Computed values

With LAK on r²SCAN geometries, we obtain for an O atom (bonded to 4 In; 2.41 Å from the defect) at an O vacancy holding two H (charge +2; as one H on metal and a hydroxyl; the missing O was bonded to 3 In; nearest metals In at 1.9 Å, In at 2.1 Å, In at 2.3 Å, In at 3.1 Å and Ga at 3.3 Å) in amorphous In-Ga-Zn oxide (In:Ga:Zn = 2:1:1) (remark: such values missed their lab check; a learned potential made the glass) an electric quadrupole coupling constant C_Q of the O-17 nucleus of -1.55 MHz. Calculations on an O atom (bonded to 2 Ga and 1 Zn at 1.83 to 1.90 Å) in amorphous indium gallium zinc oxide with an atomic ratio of In:Ga:Zn = 1:4:1 (defect-free quenched configuration #2) with HSE06 on r²SCAN geometries (remark: such values missed their lab check; a learned potential made the glass) yield an electric quadrupole coupling constant C_Q of the O-17 nucleus of 4.99 MHz. Calculations on an O atom (bonded to 3 Ga; 3.12 Å from the defect) at an O vacancy holding one H (charge -1; as H on metal; the missing O was bonded to 2 Ga and 1 Zn; nearest metals Zn at 1.9 Å, Ga at 2.0 Å, Ga at 2.7 Å, Ga at 3.2 Å and In at 3.4 Å) in amorphous indium gallium zinc oxide with an atomic ratio of In:Ga:Zn = 1:3:2 with r2SCAN (remark: such values missed their lab check; a learned potential made the glass; metals trap two of the electrons, and in HSE06 such forms are almost never as stable as charge +1) yield an electric quadrupole coupling constant C_Q of the O-17 nucleus of 5.11 MHz and an electric field gradient asymmetry parameter of 0.14. With r2SCAN, we obtain for an O atom (bonded to 3 In and 1 Zn; 2.95 Å from the defect) at an O vacancy holding one H (charge +1; as H on metal; the missing O was bonded to 4 In; nearest metals In at 2.1 Å, In at 2.3 Å, In at 2.3 Å, In at 2.5 Å and Ga at 3.5 Å) in amorphous indium gallium zinc oxide with an atomic ratio of In:Ga:Zn = 3:1:2 (remark: such values missed their lab check; a learned potential made the glass; the sign means little, as η is near 1) an electric quadrupole coupling constant C_Q of the O-17 nucleus of 2.80 MHz and an electric field gradient asymmetry parameter of 0.95. Calculations on an O atom (bonded to 2 In and 1 Ga; 2.82 Å from the defect) at an O vacancy (charge 0; the missing O was bonded to 2 Ga and 1 Zn; nearest metals Zn at 1.3 Å, Ga at 1.6 Å, Ga at 1.7 Å, Ga at 3.5 Å and In at 3.8 Å) in low-density a-InGaZnO4 model with ρ = 4.75 g·cm⁻³ with r2SCAN (remark: such values missed their lab check; a learned potential made the glass; the sign means little, as η is near 1) yield an electric quadrupole coupling constant C_Q of the O-17 nucleus of 4.55 MHz and an electric field gradient asymmetry parameter of 0.94. With HSE06 on r²SCAN geometries, we obtain for an O atom (bonded to 2 In and 2 Zn at 1.99 to 2.16 Å) in amorphous In-Zn-O with In:Zn = 1:1 (defect-free quenched configuration #4) (remark: such values missed their lab check; a learned potential made the glass) an electric quadrupole coupling constant C_Q of the O-17 nucleus of 3.69 MHz. Calculations on an O atom (bonded to 2 In and 1 Zn; 3.95 Å from the defect) at an O vacancy holding one H (charge +1; as H on metal; the missing O was bonded to 1 In, 1 Ga and 2 Zn; nearest metals Ga at 1.7 Å, Zn at 2.1 Å, In at 2.5 Å, Zn at 2.8 Å and Zn at 3.5 Å) in amorphous In-Ga-Zn oxide (In:Ga:Zn = 4:2:3) with LAK on r²SCAN geometries (remark: such values missed their lab check; a learned potential made the glass) yield an electric quadrupole coupling constant C_Q of the O-17 nucleus of 4.91 MHz. With r2SCAN, we obtain for an O atom (bonded to 3 In and 1 Zn; 2.60 Å from the defect) at an O vacancy holding two H (charge +2; as one H on metal and a hydroxyl; the missing O was bonded to 3 In and 1 Zn; nearest metals Zn at 1.9 Å, In at 2.1 Å, In at 2.2 Å, In at 2.4 Å and In at 3.6 Å) in amorphous indium gallium zinc oxide with an atomic ratio of In:Ga:Zn = 4:1:1 (remark: such values missed their lab check; a learned potential made the glass) an electric quadrupole coupling constant C_Q of the O-17 nucleus of 4.40 MHz and an electric field gradient asymmetry parameter of 0.45. Calculations on an O atom (bonded to 2 In and 1 Ga at 1.85 to 2.12 Å) in amorphous indium gallium zinc oxide with an atomic ratio of In:Ga:Zn = 3:2:1 (defect-free quenched configuration #1) with r2SCAN (remark: such values missed their lab check; a learned potential made the glass) yield an electric quadrupole coupling constant C_Q of the O-17 nucleus of 5.25 MHz and an electric field gradient asymmetry parameter of 0.23. With HSE06 on r²SCAN geometries, we obtain for an O atom (bonded to 4 Zn; 3.17 Å from the defect) at an O vacancy (charge 0; the missing O was bonded to 2 In, 1 Ga and 1 Zn; nearest metals Ga at 1.7 Å, In at 2.1 Å, In at 2.4 Å, Zn at 2.7 Å and Zn at 2.9 Å) in amorphous In-Ga-Zn oxide (In:Ga:Zn = 2:1:3) (remark: such values missed their lab check; a learned potential made the glass; it may ionize in a larger cell) an electric quadrupole coupling constant C_Q of the O-17 nucleus of 1.57 MHz. Calculations on an O atom (bonded to 4 In at 2.16 to 2.50 Å) in amorphous indium gallium zinc oxide with an atomic ratio of In:Ga:Zn = 3:1:1 (defect-free quenched configuration #4) with r2SCAN (remark: such values missed their lab check; a learned potential made the glass) yield an electric quadrupole coupling constant C_Q of the O-17 nucleus of 2.45 MHz and an electric field gradient asymmetry parameter of 0.05. With LAK on r²SCAN geometries, we obtain for an O atom (bonded to 2 In and 1 Ga; 3.37 Å from the defect) at an O vacancy (charge +2; the missing O was bonded to 1 In and 2 Ga; nearest metals In at 1.8 Å, Ga at 1.9 Å, Ga at 2.2 Å, Ga at 3.5 Å and Zn at 3.7 Å) in amorphous indium gallium zinc oxide with an atomic ratio of In:Ga:Zn = 1:2:1 (remark: such values missed their lab check; a learned potential made the glass; includes a lasting rearrangement of the glass) an electric quadrupole coupling constant C_Q of the O-17 nucleus of 4.60 MHz. Calculations on an O atom (bonded to 3 In and 1 Zn at 1.93 to 2.32 Å) in amorphous indium gallium zinc oxide with an atomic ratio of In:Ga:Zn = 10:1:1 (defect-free quenched configuration #1) with LAK on r²SCAN geometries (remark: such values missed their lab check; a learned potential made the glass) yield an electric quadrupole coupling constant C_Q of the O-17 nucleus of -2.54 MHz. With LAK on r²SCAN geometries, we obtain for an O atom (neighbours Ga at 1.86 Å (which has 4 O), Zn at 1.95 Å (4 O), Zn at 2.07 Å (2 O), In at 2.43 Å (6 O); 3.3 Å from the defect) at an O vacancy holding one H (charge -1; as H on metal; the missing O was bonded to 2 In and 2 Zn; nearest metals In at 2.2 Å, In at 2.2 Å, Zn at 2.5 Å, Zn at 2.9 Å and Zn at 3.0 Å) in amorphous indium gallium zinc oxide with an atomic ratio of In:Ga:Zn = 2:1:2 (remark: such values missed their lab check; a learned potential made the glass; it may ionize in a larger cell; metals trap two of the electrons, and in HSE06 such forms are almost never as stable as charge +1; includes a lasting rearrangement of the glass; the sign means little, as η is near 1) an electric quadrupole coupling constant C_Q of the O-17 nucleus of -1.81 MHz and an electric field gradient asymmetry parameter of 0.84. Calculations on an O atom (bonded to 1 Ga and 3 Zn; 3.03 Å from the defect) at an O vacancy holding two H (charge 0; as two H on metals; the missing O was bonded to 2 Ga and 2 Zn; nearest metals Ga at 1.9 Å, Zn at 2.3 Å, Zn at 2.7 Å, Zn at 3.0 Å and Ga at 3.0 Å) in amorphous Ga-Zn-O with Ga:Zn = 1:1 with r2SCAN (remark: such values missed their lab check; a learned potential made the glass) yield an electric quadrupole coupling constant C_Q of the O-17 nucleus of 1.95 MHz and an electric field gradient asymmetry parameter of 0.68. Calculations on an O atom (bonded to 2 In and 1 Ga; 2.37 Å from the defect) at interstitial H (charge -1; as a hydroxyl; nearest metals In at 2.4 Å, Ga at 2.5 Å, In at 2.5 Å, In at 2.7 Å and Ga at 3.0 Å) in amorphous In-Ga oxide (In:Ga = 1:1) with HSE06 on r²SCAN geometries (remark: such values missed their lab check; a learned potential made the glass; metals trap two of the electrons, and in HSE06 such forms are almost never as stable as charge +1; includes a lasting rearrangement of the glass) yield an electric quadrupole coupling constant C_Q of the O-17 nucleus of 5.82 MHz. Calculations on an O atom (bonded to 2 In and 1 Zn; to 2 In and 2 Zn without the defect; 2.73 Å from the defect) at an O vacancy holding one H (charge -1; as H on metal; the missing O was bonded to 2 In and 2 Zn; nearest metals In at 1.6 Å, In at 1.9 Å, In at 2.5 Å, Zn at 2.5 Å and Zn at 2.8 Å) in amorphous indium gallium zinc oxide with an atomic ratio of In:Ga:Zn = 5:1:6 with HSE06 on r²SCAN geometries (remark: such values missed their lab check; a learned potential made the glass; it may ionize in a larger cell; metals trap two of the electrons, and in HSE06 such forms are almost never as stable as charge +1; includes a lasting rearrangement of the glass) yield an electric quadrupole coupling constant C_Q of the O-17 nucleus of 2.70 MHz. Calculations on an O atom (bonded to 3 Zn at 1.81 to 1.89 Å) in amorphous Ga-Zn oxide (Ga:Zn = 1:2) (defect-free, quenched sample 1) with r2SCAN (remark: such values missed their lab check; a learned potential made the glass) yield an electric quadrupole coupling constant C_Q of the O-17 nucleus of 2.85 MHz and an electric field gradient asymmetry parameter of 0.25. Calculations on an O atom (bonded to 1 In and 3 Zn; 3.78 Å from the defect) at an O vacancy (charge 0; the missing O was bonded to 3 In and 1 Zn; nearest metals In at 2.0 Å, In at 2.0 Å, In at 2.7 Å, Zn at 2.7 Å and Zn at 2.9 Å) in amorphous In-Zn-O with In:Zn = 1:3 with r2SCAN (remark: such values missed their lab check; a learned potential made the glass; it may ionize in a larger cell) yield an electric quadrupole coupling constant C_Q of the O-17 nucleus of 2.92 MHz and an electric field gradient asymmetry parameter of 0.43. With HSE06 on r²SCAN geometries, we obtain for an O atom (bonded to 1 In and 2 Ga; 3.18 Å from the defect) at interstitial H (charge +1; as a hydroxyl; nearest metals Ga at 2.4 Å, In at 2.5 Å, Ga at 2.5 Å, In at 2.6 Å and In at 3.3 Å) in amorphous In-Ga-O with In:Ga = 3:1 (remark: such values missed their lab check; a learned potential made the glass) an electric quadrupole coupling constant C_Q of the O-17 nucleus of 5.37 MHz. Calculations on an O atom (bonded to 1 Ga and 3 Zn at 1.89 to 2.13 Å) in amorphous In-Ga-Zn oxide (In:Ga:Zn = 1:3:6) (defect-free, quenched sample 2) with HSE06 on r²SCAN geometries (remark: such values missed their lab check; a learned potential made the glass) yield an electric quadrupole coupling constant C_Q of the O-17 nucleus of 2.22 MHz. Calculations on an O atom (bonded to 3 Ga; 3.73 Å from the defect) at interstitial H (charge -1; as a hydroxyl; nearest metals Ga at 2.6 Å, Ga at 2.6 Å, Ga at 2.8 Å, Ga at 2.9 Å and Ga at 3.1 Å) in Ga2O3 in the amorphous phase with HSE06 on r²SCAN geometries (remark: such values missed their lab check; a learned potential made the glass; metals trap two of the electrons, and in HSE06 such forms are almost never as stable as charge +1; includes a lasting rearrangement of the glass) yield an electric quadrupole coupling constant C_Q of the O-17 nucleus of 5.83 MHz. Calculations on an O atom (bonded to 4 Zn; 2.82 Å from the defect) at an O vacancy holding one H (charge -1; as H on metal; the missing O was bonded to 4 Zn; nearest metals Zn at 1.1 Å, Zn at 1.6 Å, Zn at 2.2 Å, Zn at 3.2 Å and Zn at 3.3 Å) in amorphous indium gallium zinc oxide with an atomic ratio of In:Ga:Zn = 1:1:4 with HSE06 on r²SCAN geometries (remark: such values missed their lab check; a learned potential made the glass; metals trap two of the electrons, and in HSE06 such forms are almost never as stable as charge +1; includes a lasting rearrangement of the glass; the sign means little, as η is near 1) yield an electric quadrupole coupling constant C_Q of the O-17 nucleus of 0.89 MHz. Calculations on an O atom (bonded to 1 In, 1 Ga and 2 Zn; 2.49 Å from the defect) at interstitial H (charge -1; as a hydroxyl; nearest metals Zn at 2.3 Å, Zn at 2.4 Å, In at 2.5 Å, Ga at 2.6 Å and Ga at 2.8 Å) in amorphous indium gallium zinc oxide with an atomic ratio of In:Ga:Zn = 1:1:2 with HSE06 on r²SCAN geometries (remark: such values missed their lab check; a learned potential made the glass; it may ionize in a larger cell; metals trap two of the electrons, and in HSE06 such forms are almost never as stable as charge +1) yield an electric quadrupole coupling constant C_Q of the O-17 nucleus of 2.64 MHz. With HSE06 on r²SCAN geometries, we obtain for an O atom (bonded to 2 In and 2 Zn; 3.53 Å from the defect) at interstitial H (charge +1; as a hydroxyl; nearest metals Zn at 2.3 Å, Zn at 2.4 Å, In at 2.4 Å, Zn at 2.4 Å and In at 2.8 Å) in amorphous In-Zn-O with In:Zn = 1:2 (remark: such values missed their lab check; a learned potential made the glass) an electric quadrupole coupling constant C_Q of the O-17 nucleus of 3.29 MHz. With LAK on r²SCAN geometries, we obtain for an O atom (bonded to 3 Ga at 1.85 to 2.03 Å) in amorphous In-Ga oxide (In:Ga = 1:5) (defect-free, quenched sample 1) (remark: such values missed their lab check; a learned potential made the glass) an electric quadrupole coupling constant C_Q of the O-17 nucleus of 3.11 MHz. Calculations on an O atom (bonded to 1 In and 4 Zn; 2.63 Å from the defect) at interstitial H (charge -1; as H on metal; nearest metals Zn at 1.6 Å, Zn at 1.7 Å, Zn at 2.7 Å, Zn at 2.8 Å and In at 2.8 Å) in amorphous In-Zn-O with In:Zn = 1:5 with HSE06 on r²SCAN geometries (remark: such values missed their lab check; a learned potential made the glass; usually not the lowest form at this charge) yield an electric quadrupole coupling constant C_Q of the O-17 nucleus of -1.91 MHz.